Simulation summary

monoclinic SnCdSi2O7 (space group C2), In atom occupying a Si lattice site (InSi), sublattice concentration 1/6 by PBEsol -> net spin magnetisation per cell 0.999 Bohr magnetons, maximum local spin moment 0.140 Bohr magnetons
hexagonal Ag3Zn (space group P63/mmc) by optB88-vdW -> DOS within ~0.4 eV of EF 0.275 states/eV per atom
trigonal ordered GaSe0.75S0.25 (space group P3m1), neutral vacant S site (VS), 32-atom simulation cell by PBE+D3(BJ) -> mean radial displacement of the defect's first coordination shell (positive outward) -0.161 Å, maximum change in position of a host atom 0.161 Å
HfTiN (space group Cmmm), (010) surface, 7.5 Å film by PBEsol -> work function 3.62 eV
(1 1 0) tetragonal Pb4TeSSe2 surface (space group P4mm), thickness t = 15.4 Å by r2SCAN (remark: doubtful: it includes the strain energy of another functional's geometry) -> E_surf 0.19 J/m²
ScAl5N6 (space group C2/m), (010) surface, 8.8 Å film by PBEsol -> E_surf 3.53 J/m²
In3Al2P4As (space group Cm), Hg substituting for In (site 2 of 3), 1 in 9 by PET-OMat-S (machine-learned potential) -> energy of substitution 1.15 eV
rhombohedral ordered AlP0.5As0.5 (space group R3m), neutral vacant Al site (VAl) (next to 1 As and 3 P), 28-atom simulation cell by PBEsol -> mean radial displacement of the defect's first coordination shell (positive outward) -0.117 Å, maximum change in position of a host atom 0.297 Å
SiTe2 (space group I-42d) by PW91 -> formation energy per atom -0.04 eV per atom
hexagonal ZnZr4GeC2 (space group P-6m2), neutral vacant C site (VC), supercell size: 32 atoms, reference: pure elements by MACE-MPA-0 (machine-learned potential) -> energy of formation 2.75 eV
AgCuAl2 (space group Pmmm), (110) surface, 4.1 Å film by LDA -> calculated electronic band gap 0.00 eV
Al5PAs3Sb (space group Imm2) by PET-MAD-S 1.6+D3(BJ) (machine-learned potential) -> elastic Debye temperature θD 374.4 K
(0 1 0) monoclinic ordered PbS0.5Te0.5 surface (space group C2/m), thickness t = 4.4 Å by PBEsol -> calculated lowest direct bandgap 1.607 eV
δ-MoN (space group P63mc), C substituting for N (site 2 of 2), 1 in 16 by PBE -> a-axis lattice constant 5.744 Å, cell parameter along the c axis 5.665 Å, mean distance between the dopant and its 6 nearest neighbours 2.165 Å, per-atom volume change ΔV/V0 0.181 %
Si2N2O (space group Cmc21), neutral Si vacancy, 30-atom cell, from the pure elements by MACE-MPA-0+D3(BJ) (machine-learned potential) -> energy of formation 12.23 eV
orthorhombic Nb3HfN4 (space group Imm2), neutral Nb-on-Hf antisite defect (NbHf), supercell size: 32 atoms, reference: pure elements by PBEsol -> energy of formation 1.05 eV